Crystal; Space group; Case; Functional; Remark; Result
Sc3SiTe2; C2/m; -; r2SCAN+SOC; -; electronic DOS in a window of about ±0.4 eV centered on the Fermi energy 0.416 states/eV per atom
indium(III) antimonide-IV; Cmcm; -; WC; -; electronic DOS in a window of about ±0.4 eV centered on the Fermi energy 0.383 states/eV per atom
BiSb3S6; P21/m; -; PBEsol; -; E_f -0.31 eV atom⁻¹
NaBa2RuO6; -; (110) slab, approximately 12 Å thick, with C on the outermost O sites; HSE06; -; maximum spin magnetic moment on a single atom 1.168 Bohr magnetons
Cd2Hg4S3Se3; Cm; -; HSE06; -; E_f -0.44 eV atom⁻¹
NiCu3; P4/mmm; (110) surface, 3.5 Å film; PBEsol; -; surface formation energy 2.07 J/m²
TaCoAl5; P4/mmm; Pd substituting for Co, 1 in 4; LDA; -; electronic DOS in a window of about ±0.4 eV centered on the Fermi energy 0.499 states/eV per atom
BaSi2; P4332; As substituting for Si, 1 in 16; PBEsol; -; substitution energy -0.25 eV
MnGaSn(001) surface; I4/mmm; 6.1 Å thick film; PBEsol; doubtful; "electronic DOS in a window of about ±0.2 eV centered on the Fermi energy 0.920 states/eV per atom; DOS spin polarization near E_F 4.27 %"
AgCuGa4; P4/mmm; (101) surface, 10.2 Å film; r2SCAN+rVV10; -; calculated electronic band gap 0.00 eV
magnesium tetraphosphide; P-1; Te incorporated on the P sublattice (4-fold site), substitution level 1/24; HSE06; -; "calculated largest energy gap near the Fermi level 0.802 eV; calculated HOMO-LUMO gap 0.000 eV"
ordered Sn0.25Si0.25Ge0.5; Pmc21; -; PBEsol; -; atomic volume 24.6 Å^3/atom
Cd4HgS4Te; Imm2; -; Stillinger-Weber (force field); -; min. optical phonon freq. at Γ (imag. as negative) 50.36 cm⁻¹
Sc5Co4Pd(110) surface; P4/mmm; 4.3 Å thick film; PBEsol; -; calculated electronic band gap 0.00 eV
La2ScRh4Ge3; C222; Bi substituting for Ge (8-fold site), 1 in 9; PET-OMat-S (machine-learned potential); -; substitution energy 0.63 eV
Sc7CBr12; R3; Bi incorporated on the Sc sublattice (6-fold site), 14.3% Bi-doped; optB86b-vdW; doubtful: a missing or small moment may come from starting with too little spin, or none; electronic DOS in a window of about ±0.4 eV centered on the Fermi energy 0.384 states/eV per atom